Calculated properties

According to r2SCAN+rVV10, rock salt Al₀.₇₅Sc₀.₂₅N with compensating vacancies on 2.08% of the cation sites and compensating vacancies on 2.08% of the N sites (cell and ions relaxed to zero stress, single Al₃₅Sc₁₂N₄₇ SQS cell) has a unit-cell edge length a of 4.176 Å.

According to RPBE, Al₃Ir (space group P6₃/mmc, hexagonal) (Na₃As prototype) has a lattice parameter along the a axis of 4.319 Å and a c lattice constant of 7.830 Å. In the lab, Al3Ir (P63/mmc) shows c = 7.756 Å (Na3As type).

At the LDA level, Lu-doped anatase TiO₂ with 1 Lu on the Ti sublattice and 1 H at interstitial sites per 16 f.u. (stress-free Pm cell, most stable ordering found, in the frame of the ideal anatase cell with a ≤ b) (remark: not checked against measurements) shows a unit-cell edge length a of 3.757 Å, a cell length b of 3.759 Å, a c lattice parameter of 9.601 Å, a cell volume divided by the number of formula units of 33.89 Å³ and a largest cell-angle deviation Δθ_max from 90° of 0.3 degrees.

According to LDA, the 8-formula-unit SrTiO₃ perovskite supercell with 4 Ba substituted for Sr (one quasi-random cell, (110) film clamped to the lattice of SrRuO3, space group Ama2, pseudocubic axes a ≤ b) (remark: not checked against measurements; functionals give different space groups; for one orientation of the dopants) has a unit-cell edge length a of 3.896 Å, a cell length b of 3.896 Å, a c lattice parameter of 3.864 Å, a cell volume divided by the number of formula units of 58.64 Å³, a mean bridging-anion bond angle between neighbouring octahedra of 176.2 degrees and a largest cell-angle deviation Δθ_max from 90° of 0.9 degrees.